{"compound": "(111)-stacked superlattice of perovskite-structured SrZrO3 and BaZrO3", "system": "(m, n) = (2, 2) cation layers, stress σ = 0, space group P-1", "method": "r2SCAN+rVV10", "remark": "not checked against measurements", "Ba effective coordination number": 10.8, "largest deviation of Ba from its ideal lattice site [Å]": 0.01, "average Zr bond length [Å]": 2.097, "min. Zr bond length [Å]": 2.091, "Zr effective coordination number": 6, "largest deviation of Zr from its ideal lattice site [Å]": 0.04}
{"compound": "reaction Ru(Me-amd)2(CO)2(g) + Al(CH3)3(g) → RuAl(s) + 7/2 C2H4(g) + 4 HCN(g) + 2 CO(g) + 9/2 H2(g)", "system": "Me-amd: N,N'-dimethylacetamidinate", "method": "r2SCAN+rVV10//rev-vdW-DF2", "remark": "this method missed its lab check, putting depositions too far uphill", "E_elec(products) − E_elec(reactants) [eV]": 11.14, "reaction free energy at 200 °C with each gas at 1 bar [eV]": 1.87, "reaction free energy at 300 °C with each gas at 1 bar [eV]": 0.25, "reaction free energy at 400 °C with each gas at 1 bar [eV]": -1.38}
{"compound": "hexagonal lanthanum sesquioxide", "space_group": "P-3m1, No. 164", "system": "N incorporated on the O sublattice, spin-polarized, total moment 0 μB at charge state +7 and 1 μB at charge state +6, not the lowest-energy structure but a metastable one at charge state +7", "method": "HSE06", "remark": "it has rearranged away from the named sites; a lower electronic state was found; one charge is never the lowest (negative U); an unsure charge correction; one charge would lose its carrier to a band; such values missed their lab check", "ΔE_rel at q = +7, initial geometry q = +6 [eV]": 1.36, "S_HR in charge state +7, from the geometry of charge state +6": 38, "effective mode energy in charge state +7, one-dimensional +7/+6 configuration coordinate [meV]": 32, "ΔE_rel at q = +6, initial geometry q = +7 [eV]": 1.63, "S_HR in charge state +6, from the geometry of charge state +7": 43, "effective mode energy in charge state +6, one-dimensional +7/+6 configuration coordinate [meV]": 35}
{"compound": "rutile titanium(IV) oxide", "space_group": "P4_2/mnm, No. 136", "system": "Hg incorporated on the Ti sublattice, charge -1, spin 1/2, about Ci symmetry, nucleus: O with 2 Ti at 1.93 to 1.94 Å and 1 Hg at 2.13 Å, 2.13 Å from the atom with the most spin, mean of 2 alike", "method": "HSE06", "remark": "this charge is never the stable one", "¹⁷O A-tensor eigenvalue of smallest magnitude [MHz]": -6.16, "¹⁷O A-tensor eigenvalue of intermediate magnitude [MHz]": -7.70, "¹⁷O A-tensor eigenvalue of largest magnitude [MHz]": -117, "core contribution to the ¹⁷O Fermi contact term [MHz]": 32.1}